Q: What does GGA-PBEsol give for B<sub>3</sub>P<sub>2</sub>As (space group Pmm2, #25) (at p = 4 GPa) (remark: doubtful)?
A: The ε<sub>∞</sub> (isotropic average) is 9.560 and the zero-frequency electronic refractive index (directional average) is 3.092.

Q: What does GGA-PBEsol give for BaSrCu<sub>3</sub>O<sub>5</sub> (space group C2/m, #12) (C2/m ordered phase, 100% dissimilar pairs)?
A: The V/N is 13.9 Å^3/atom.

Task: estimate the GGA-PBEsol result for CsCa<sub>2</sub>BiO<sub>5</sub> (space group Immm, #71) (remark: doubtful: two programs disagree under PBEsol).
Answer: hole eff. mass (directional harmonic avg.) 1.781 m_e

Task: estimate the HSE result for ordered CuIn<sub>0.25</sub>Ga<sub>0.25</sub>Al<sub>0.5</sub>S<sub>2</sub> (space group Amm2, #38) ([100] axis strained uniaxially by -1%).
Answer: calculated band gap 2.00 eV

Q: What does GGA-PBEsol give for ordered SrNiSn<sub>0.5</sub>Si<sub>1.5</sub> (space group Cm, #8)?
A: The V/N is 19.2 Å^3/atom.

Q: What does GAM give for MnFe5PtNi (space group Amm2)?
A: The calculated band gap is 0.00 eV.

Task: estimate the DFT-LDA result for TaWIrPt<sub>5</sub> (space group Amm2, #38) (remark: doubtful: it includes the strain energy of another functional's geometry).
Answer: formation energy per atom -0.46 eV per atom

Q: What does r²SCAN give for CsBrCl2 (space group P63/mmc) (+1% biaxial strain in the (0001) plane) (remark: doubtful)?
A: The hole eff. mass (directional harmonic avg.) is 2.299 m_e.

Task: estimate the GGA-PBEsol result for ordered In<sub>0.2</sub>Al<sub>0.8</sub>As<sub>0.2</sub>P<sub>0.2</sub>Sb<sub>0.6</sub> (space group P1, #1) (P1 ordered phase, 80% dissimilar pairs).
Answer: V/N 26.8 Å^3/atom

Q: What does r²SCAN give for CaMnSb<sub>2</sub> (space group P4/nmm, #129) (ε<sub>biax</sub> = -1.5% in the (001) plane)?
A: The out-of-plane strain normal to (001) is 1.074 %.

Q: What does SevenNet-0 (machine-learned potential) give for NbVPt14 (space group Imm2)?
A: The V/N is 15.7 Å^3/atom.

Task: estimate the TM result for AuPbBi (space group F-43m, #216).
Answer: density of states within about 0.2 eV of the Fermi energy 0.393 states/eV per atom

Q: What does GGA-PBEsol give for HgTl2PbBr4 (space group C2/m) (-0.5% biaxial strain in the (100) plane)?
A: The hole eff. mass (directional harmonic avg.) is 0.436 m_e, the strain energy is 0.146 meV per atom and the average of the two in-plane principal stresses (tension taken as positive) is -0.125 GPa.

Q: What does GGA-PBEsol give for Cd<sub>3</sub>SnSSe<sub>3</sub> (space group Cm, #8)?
A: The ⟨d<sub>NN</sub>⟩ (Cd site, 6-fold coordination) is 2.806 Å.

Task: estimate the mBEEF result for Mg<sub>5</sub>PdIn<sub>2</sub> (space group I4/mmm, #139) (+1% (001) biaxial strain, out-of-plane dimension fixed) (remark: doubtful).
Answer: density of states within about 0.2 eV of the Fermi energy 0.320 states/eV per atom

Q: What does HSE give for Sr<sub>2</sub>CuAuIn<sub>4</sub> (space group Amm2, #38)?
A: The V/N is 25.4 Å^3/atom.

Q: What does GGA-PBEsol give for AgF2H (space group R-3m) (+2% biaxial strain in the (0001) plane, other dimensions held)?
A: The static ε<sub>r</sub> is 8.4.

Task: estimate the LDA+U result for KBiHf<sub>2</sub>O<sub>6</sub> (space group R3, #146).
Answer: effective mass of electrons 0.50 m_e

Task: estimate the PBEsol+DMFT result for WPd<sub>2</sub>Pt (space group I4/mmm, #139) (ε<sub>biax</sub> = +1.5% in the (001) plane).
Answer: largest persistent d-electron local moment in the paramagnet 0.011 μB, largest instantaneous d-shell moment m<sub>inst</sub> 0.794 μB and quasi-particle mass in units of the bare band mass 1.011

Task: estimate the GGA-PBEsol result for V3Pd (space group Pm-3m).
Answer: density of states within about 0.2 eV of the Fermi energy 1.610 states/eV per atom and mean Fermi velocity ⟨v<sub>F</sub>⟩ 2.760 10⁵ m/s

Task: estimate the Stillinger-Weber (force field) result for ordered Cd<sub>0.625</sub>Zn<sub>0.375</sub>S<sub>0.875</sub>Te<sub>0.125</sub> (space group Cm, #8).
Answer: Voigt–Reuss–Hill shear modulus 34.59 GPa, Hill Young's modulus E<sub>H</sub> 88.27 GPa, Poisson's ratio from the Hill-averaged bulk and shear moduli 0.276, longitudinal sound velocity v<sub>l</sub> (polycrystalline) 4.816 km s⁻¹, transverse sound velocity v<sub>t</sub> of the polycrystalline aggregate 2.678 km s⁻¹ and elastic-constant Debye temperature T<sub>D</sub> 308.3 K

Q: What does HISS give for CoZr4N5 (space group I4/m) (spins ferromagnetic)?
A: The density of states within about 0.4 eV of the Fermi energy is 0.160 states/eV per atom, the spin polarisation near the Fermi level is 10.21 % and the largest on-site spin moment is 2.098 μB.

Q: What does r²SCAN give for V<sub>4</sub>GaC<sub>2</sub>As (space group P-6m2, #187)?
A: The formation energy per atom is -0.62 eV per atom.

Task: estimate the PET-OMat-S (machine-learned potential) result for Sc<sub>5</sub>Ag<sub>4</sub>Al (space group P4/mmm, #123).
Answer: Voigt–Reuss–Hill shear modulus 26.41 GPa, Hill Young's modulus E<sub>H</sub> 71.16 GPa, elastic tensor component C<sub>11</sub> 92.26 GPa, elastic tensor component C<sub>12</sub> 70.19 GPa, elastic tensor component C<sub>13</sub> 70.86 GPa and elastic tensor component C<sub>33</sub> 89.38 GPa